Calculated properties

Calculations on GaAl3PSb3 (Pm) with DFT-PBEsol yield a longitudinal speed of sound in a polycrystal of 4.876 km/s, a transverse speed of sound in a polycrystal of 2.720 km/s and an elastic Debye temperature of 301.8 K.
With HSE06@PBE, we obtain for the (11-20) surface of Ca2SbBr (P-6m2) (7.9 Å film) an electron affinity of 2.41 eV.